1. B2 PdCa, neutral B_i, 32-atom supercell: vdW-DF3-opt2 density of states within about 0.4 eV of the Fermi energy 0.407 states/eV per atom